First-principles data

| formula | symmetry | case | method | result |
|---|---|---|---|---|
| Pb3HfTi2O9 | Cmmm, #65 | - | DFT (LDA) | a 5.586 Å; lattice constant b 16.75 Å; cell length c 3.975 Å; density 9.284 g/cm³; ⟨d_NN⟩ 2.076 Å; d_min(Hf–first shell) 1.987 Å |
| VPt3Se8 | P-3m1 | +2% uniaxial strain along [1-100] | PBE+D3(BJ) | a 7.518 Å; cell length c 4.990 Å; density 8.738 g/cm³; ⟨d_NN⟩ 2.520 Å; d_min(Pt–first shell) 2.507 Å; maximum first-shell Pt–neighbour separation r_max 2.543 Å |